When a Ni-on-Pt substitution (NiPt) in Ir2Pt [No. 139] (1 in 9) is calculated with r2SCAN meta-GGA (remark: doubtful), the net spin moment of the cell is 2.603 μB.
When a Mn-on-Ta substitution (MnTa) in Ta2O5 [No. 65] (1 in 12) is calculated with r2SCAN meta-GGA, the net spin moment of the cell is 2 μB and the largest spin moment on one atom is 2.312 μB.
We ran GGA-PBEsol on a W-on-Ge substitution (WGe) (6-fold site) in spinel Ge3N4 (1 in 24) (remark: doubtful) and found that its net spin moment of the cell is 0.148 μB and its largest spin moment on one atom is 0.069 μB.
When a neutral Ni-on-In antisite defect (NiIn) in LiZrNiIn [No. 216] (32-atom cell) is calculated with DFT-LDA (remark: doubtful: the moment doesn't fit the electron count, so bands are partly filled on this k-mesh), the net spin moment of the cell is 0.756 μB and the largest spin moment on one atom is 0.281 μB.
We ran r2SCAN meta-GGA on a neutral missing Sc atom (VSc) (site 1 of 2) in Sc2In3GaN6 [No. 6] (24-atom cell) and found that its net spin moment of the cell is 3 μB and its largest spin moment on one atom is 0.525 μB.
When a Sn-on-Ni substitution (SnNi) in La2CoNiO6 [No. 148] (1 in 4) is calculated with r²SCAN+rVV10, the net spin moment of the cell is 7.998 μB and the largest spin moment on one atom is 1.571 μB.
When a neutral Te-on-Cl antisite in SbTeCl [P3m1] (27-atom cell) is calculated with DFT-LDA (remark: doubtful: the moment doesn't fit the electron count, so bands are partly filled on this k-mesh), the net spin moment of the cell is 0.662 μB and the largest spin moment on one atom is 0.130 μB.
When a Cu-on-Mg substitution (CuMg) (site 2 of 2) in MgTiSiO5 [No. 1] (1 in 4) is calculated with PBEsol+SOC, the net spin moment of the cell is 0.999 μB, the largest spin moment on one atom is 0.599 μB and the largest orbital moment on one atom, in size is 0.113 μB.
We ran r2SCAN meta-GGA on a P-on-O substitution (PO) (6-fold site) in Sr6ZrO8 [No. 225] (12.5% P) and found that its net spin moment of the cell is 0.999 μB and its largest spin moment on one atom is 0.330 μB.
When As substituting for Te in Ga2S2Te [I41md] (1 in 6) is calculated with GGA-PBEsol, the net spin moment of the cell is 1 μB and the largest spin moment on one atom is 0.413 μB.
We ran HSE06 hybrid DFT on a neutral missing Ba atom (VBa) (6-fold site) in Ba2Mg2Sb2O [No. 194] (42-atom cell) (remark: doubtful) and found that its net spin moment of the cell is 0.500 μB and its largest spin moment on one atom is 0.062 μB.
When Sc substituting for W (next to 6 S) in W2Mo2S5Te3 [P3m1] (1 in 6) is calculated with HSEsol (remark: doubtful), the net spin moment of the cell is 0.000 μB and the largest spin moment on one atom is 0.001 μB.
We ran rVV10 on a La-on-Hf substitution (LaHf) (site 1 of 2) in Hf3SnS8 [No. 10] (1 in 6) (remark: doubtful) and found that its net spin moment of the cell is 0.322 μB and its largest spin moment on one atom is 0.066 μB.
When a Cr-on-Sb substitution (CrSb) in rhombohedral Sb2Te3 (1 in 14) is calculated with HSE06+D3(BJ), the net spin moment of the cell is 3 μB and the largest spin moment on one atom is 3.290 μB.
We ran r2SCAN meta-GGA on a Cd-on-Ca substitution (CdCa) in Ca2MnPd3As4 [No. 115] (1 in 8) (remark: doubtful) and found that its net spin moment of the cell is 15.15 μB.
We ran DFT-LDA on V substituting for Y (site 2 of 2) in YSi3 [I4/mmm] (1 in 8) (remark: doubtful) and found that its net spin moment of the cell is 0.374 μB.
When a neutral Ga-on-Te antisite defect (GaTe) in MnGa2S3Te [No. 1] (35-atom cell) is calculated with SOGGA, the net spin moment of the cell is 24 μB and the largest spin moment on one atom is 4.221 μB.
We ran mBEEF on Bi substituting for Hf in HfSe [I41md] (1 in 18) (remark: doubtful: the moment doesn't fit the electron count, so bands are partly filled on this k-mesh) and found that its net spin moment of the cell is 0.630 μB and its largest spin moment on one atom is 0.086 μB.
We ran r2SCAN meta-GGA on a neutral missing P atom (Va_P) in MnVP2O8F2 [No. 2] (28-atom cell) (remark: doubtful) and found that its net spin moment of the cell is 3 μB and its largest spin moment on one atom is 2.220 μB.
We ran r²SCAN+rVV10 on a neutral missing Mg atom (VMg) in Mg6NiO8 [No. 225] (30-atom cell) and found that its net spin moment of the cell is 2 μB and its largest spin moment on one atom is 0.286 μB.
We ran DFT-LDA on a Br-on-Te substitution (BrTe) in MoSTe [No. 187] (1 in 8) (remark: doubtful) and found that its net spin moment of the cell is 0.027 μB and its largest spin moment on one atom is 0.005 μB.
When a neutral Pd-on-Hf antisite (site 1 of 3) in Hf5Co4Pd [P4/mmm] (40-atom cell) is calculated with GGA-PBEsol (remark: doubtful), the net spin moment of the cell is 4.025 μB.
When an Au-on-Nb substitution (AuNb) in lithium niobite (LiNbO2) (1 in 8) is calculated with DFT-LDA, the net spin moment of the cell is 2 μB and the largest spin moment on one atom is 0.192 μB.
We ran HSE06 hybrid DFT on a Ni-on-Fe substitution (NiFe) in MnZnFe4O8 [No. 216] (1 in 8) and found that its net spin moment of the cell is 46 μB and its largest spin moment on one atom is 4.195 μB.